DFT results

Q: What does GFN1-xTB (tight binding) give for ordered InP0.5As0.5 (P-4m2) ((001)-plane biaxial strain: +0.75%)?
A: The average volume per atom is 27.4 Å³ per atom.

Q: What does MACE-MPA-0 (machine-learned potential) give for dinickel germanide (P6_3/mmc) (external pressure of 4.5 GPa)?
A: The average volume per atom is 11.6 Å³ per atom.

Task: estimate the DFT-PBE result for ordered Hf0.5Zr0.5N (P-6m2) ((0001)-plane biaxial strain: -1.5%).
Answer: average volume per atom 11.7 Å³ per atom

Q: What does DFT (r2SCAN) give for YSc2AlN4 (yttrium scandium aluminum nitride) (P2/m)?
A: The average volume per atom is 11.6 Å³ per atom.

Q: What does MACE-MPA-0 (machine-learned potential) give for ordered In0.25Ga0.5Al0.25P (Pm) (under uniaxial strain of +1% in the [001] direction)?
A: The average volume per atom is 22.4 Å³ per atom.

Task: estimate the r2SCAN+D3(BJ) result for In2GaAsSb2 (P3m1).
Answer: average volume per atom 30.3 Å³ per atom

Q: What does DFT-PBE give for ordered Mg0.8Zn0.2O (R-3m) ((10-10)-plane biaxial strain: -1.5%)?
A: The average volume per atom is 9.5 Å³ per atom.

Q: What does AM05 give for CsCl-type LiAu (Pm-3m)?
A: The average volume per atom is 14.4 Å³ per atom.

Task: estimate the PET-MAD-S 1.6 (machine-learned potential) result for Rb2SnPbI6 (rubidium tin lead iodide) (P4/mmm).
Answer: average volume per atom 49.2 Å³ per atom

Q: What does DFT-PBEsol give for intermetallic ZrPdPb2 (P4/nmm)?
A: The average volume per atom is 21.9 Å³ per atom.

Task: estimate the DFT-PBE result for Si6GeC5 (P31m) (under uniaxial strain of +1.5% in the [11-20] direction).
Answer: average volume per atom 12.1 Å³ per atom

Q: What does SevenNet-l3i5 (machine-learned potential) give for Si3GeSn2 (I-4m2) (at 2 GPa)?
A: The average volume per atom is 24.9 Å³ per atom.